formula; case; functional; remark; interatomic distance between the reacting hydrogen and carbon atoms at the transition state [Å]; interatomic distance between the reacting ruthenium and oxygen atoms at the transition state [Å]; interatomic distance between the reacting oxygen and hydrogen atoms at the transition state [Å]; smallest of 5 reacting Ru–C interatomic distances at the saddle point [Å]; reacting Ru-C distance at the transition state, longest of 5 [Å]
a-SiO₂ (4.1 OH/nm²); "reaction O-H* + Ru(EtCp)2 → O-Ru(EtCp)* + EtCpH (Ru(EtCp)2 = bis(ethylcyclopentadienyl)ruthenium) at a full inhibitor layer of (dimethylamino)trimethylsilane (bound by SiMe3(NMe2) + H* → SiC3H9* + C2H7N; 2.8 per nm²), less one molecule per cell,, 1.45 nm² of surface per supercell"; r2SCAN+rVV10; "one patch of a glass that a learned potential made; the slab has a lower form"; 1.36; 2.21; 1.28; 2.21; 3.02